Formula	Space group	System	Method	Remark	Result
Sn3Cl8	P2_1/c	-	r2SCAN+rVV10	-	VRH shear modulus G 8.63 GPa; Young's modulus (Voigt–Reuss–Hill average) 22.30 GPa; Poisson's ratio (Voigt–Reuss–Hill average) 0.292
Mn2RuIn	F-43m	-	MACE-MPA-0 (machine-learned potential)	-	VRH shear modulus G 35.67 GPa; Young's modulus (Voigt–Reuss–Hill average) 97.27 GPa; C11 140.4 GPa; C12 108.0 GPa; C44 60.03 GPa; Poisson's ratio (Voigt–Reuss–Hill average) 0.363
full-Heusler MnCo2Al	-	-	HSE12	doubtful	VRH shear modulus G 71.27 GPa; Young's modulus (Voigt–Reuss–Hill average) 173.6 GPa; C11 154.7 GPa; C12 76.57 GPa; C44 106.5 GPa; Poisson's ratio (Voigt–Reuss–Hill average) 0.218
Ni6AgCu	C2/m	-	EAM (force field)	-	VRH shear modulus G 50.41 GPa; Young's modulus (Voigt–Reuss–Hill average) 133.8 GPa; Poisson's ratio (Voigt–Reuss–Hill average) 0.327; aggregate compressional wave velocity V_P 4.645 km/s; shear sound speed (polycrystalline) 2.357 km/s; θ_D^el 343.7 K
V6WCr	P4/mmm	-	SevenNet-l3i5 (machine-learned potential)	-	VRH shear modulus G 38.86 GPa; Young's modulus (Voigt–Reuss–Hill average) 109.6 GPa; C11 249.5 GPa; C12 193.1 GPa; C13 169.7 GPa; C33 262.7 GPa
Co2Pt2Fe	Imm2	-	PET-OMat-S (machine-learned potential)	-	VRH shear modulus G 73.79 GPa; Young's modulus (Voigt–Reuss–Hill average) 194.0 GPa; Poisson's ratio (Voigt–Reuss–Hill average) 0.315; aggregate compressional wave velocity V_P 4.384 km/s; shear sound speed (polycrystalline) 2.280 km/s; θ_D^el 321.5 K
Mn3Ni5	Cmmm	-	PET-OMat-S (machine-learned potential)	-	VRH shear modulus G 69.85 GPa; Young's modulus (Voigt–Reuss–Hill average) 183.4 GPa; Poisson's ratio (Voigt–Reuss–Hill average) 0.313; aggregate compressional wave velocity V_P 5.622 km/s; shear sound speed (polycrystalline) 2.935 km/s; θ_D^el 430.2 K
CuIn3As2Se2	P-4m2	-	PET-MAD-S 1.6 (machine-learned potential)	-	VRH shear modulus G 24.33 GPa; Young's modulus (Voigt–Reuss–Hill average) 63.89 GPa; C11 97.04 GPa; C12 28.13 GPa; C13 46.84 GPa; C33 74.27 GPa
Y2Pt10Zn3Ga	Amm2	-	PET-OMat-S (machine-learned potential)	-	VRH shear modulus G 65.25 GPa; Young's modulus (Voigt–Reuss–Hill average) 173.7 GPa; Poisson's ratio (Voigt–Reuss–Hill average) 0.331; aggregate compressional wave velocity V_P 4.095 km/s; shear sound speed (polycrystalline) 2.059 km/s; θ_D^el 272.0 K
C6H22F4N2Sn	P-1	-	rVV10	-	VRH shear modulus G 6.70 GPa; Young's modulus (Voigt–Reuss–Hill average) 17.25 GPa; Poisson's ratio (Voigt–Reuss–Hill average) 0.288
Al4PAsSb2	Amm2	at 1 GPa	MACE-MPA-0 (machine-learned potential)	-	VRH shear modulus G 30.71 GPa; Young's modulus (Voigt–Reuss–Hill average) 80.51 GPa; Poisson's ratio (Voigt–Reuss–Hill average) 0.311; aggregate compressional wave velocity V_P 5.445 km/s; shear sound speed (polycrystalline) 2.852 km/s; θ_D^el 324.2 K
Nb12As3P	Fm-3	-	PET-MAD-S 1.6 (machine-learned potential)	-	VRH shear modulus G 83.94 GPa; Young's modulus (Voigt–Reuss–Hill average) 212.0 GPa; C11 282.9 GPa; C12 82.28 GPa; C44 74.52 GPa; Poisson's ratio (Voigt–Reuss–Hill average) 0.263
Sn4SSe2Te	P4/mmm	-	LDA	-	VRH shear modulus G 31.27 GPa; Young's modulus (Voigt–Reuss–Hill average) 79.67 GPa; C11 97.13 GPa; C12 63.72 GPa; C13 12.02 GPa; C33 158.8 GPa
FeCo2Al3	I4/mmm	-	PET-OMat-S (machine-learned potential)	-	VRH shear modulus G 117.4 GPa; Young's modulus (Voigt–Reuss–Hill average) 287.7 GPa; C11 345.2 GPa; C12 64.62 GPa; C13 113.6 GPa; C33 298.1 GPa
Ce2MnIr4As3	P-4m2	-	MACE-MPA-0 (machine-learned potential)	not the ground state	VRH shear modulus G 43.86 GPa; Young's modulus (Voigt–Reuss–Hill average) 120.8 GPa; C11 230.2 GPa; C12 115.5 GPa; C13 145.0 GPa; C33 204.2 GPa
Mn3Pb	P6_3/mmc	at 2 GPa	SevenNet-l3i5 (machine-learned potential)	-	VRH shear modulus G 63.57 GPa; Young's modulus (Voigt–Reuss–Hill average) 152.8 GPa; C11 184.7 GPa; C12 71.67 GPa; C13 28.71 GPa; C33 153.6 GPa
Sc3HfCd4	P4/mmm	-	MACE-MPA-0 (machine-learned potential)	-	VRH shear modulus G 30.82 GPa; Young's modulus (Voigt–Reuss–Hill average) 80.93 GPa; C11 85.59 GPa; C12 66.81 GPa; C13 64.80 GPa; C33 85.45 GPa
TaNb3Ru2Si4	Cm	-	PET-OMat-S (machine-learned potential)	-	VRH shear modulus G 101.6 GPa; Young's modulus (Voigt–Reuss–Hill average) 261.2 GPa; Poisson's ratio (Voigt–Reuss–Hill average) 0.285; aggregate compressional wave velocity V_P 6.347 km/s; shear sound speed (polycrystalline) 3.478 km/s; θ_D^el 465.0 K
Sc2In2GaN5	R-3m	-	r2SCAN	-	VRH shear modulus G 103.9 GPa; Young's modulus (Voigt–Reuss–Hill average) 266.6 GPa; C11 385.6 GPa; C12 137.8 GPa; C13 99.25 GPa
Ru2CoAl2	I4/mmm	-	PET-OMat-S (machine-learned potential)	-	VRH shear modulus G 79.09 GPa; Young's modulus (Voigt–Reuss–Hill average) 205.9 GPa; C11 220.7 GPa; C12 157.3 GPa; C13 138.1 GPa; C33 248.5 GPa
Mg2LiAlSe4	I-42m	-	MACE-MPA-0+D3(BJ) (machine-learned potential)	-	VRH shear modulus G 18.53 GPa; Young's modulus (Voigt–Reuss–Hill average) 49.07 GPa; C11 59.93 GPa; C12 36.77 GPa; C13 40.60 GPa; C33 64.75 GPa
Y2Fe8SiGe	Immm	-	PET-OMat-S (machine-learned potential)	-	VRH shear modulus G 72.87 GPa; Young's modulus (Voigt–Reuss–Hill average) 178.6 GPa; Poisson's ratio (Voigt–Reuss–Hill average) 0.226; aggregate compressional wave velocity V_P 5.417 km/s; shear sound speed (polycrystalline) 3.225 km/s; θ_D^el 437.7 K
PtCo2	Fd-3m	-	MACE-MPA-0 (machine-learned potential)	-	VRH shear modulus G 73.29 GPa; Young's modulus (Voigt–Reuss–Hill average) 198.3 GPa; C11 303.4 GPa; C12 186.2 GPa; C44 85.10 GPa; Poisson's ratio (Voigt–Reuss–Hill average) 0.353
K2BaPb2Te4	C2/m	-	PET-OMat-S (machine-learned potential)	-	VRH shear modulus G 6.81 GPa; Young's modulus (Voigt–Reuss–Hill average) 17.48 GPa; Poisson's ratio (Voigt–Reuss–Hill average) 0.283; aggregate compressional wave velocity V_P 2.111 km/s; shear sound speed (polycrystalline) 1.161 km/s; θ_D^el 111.2 K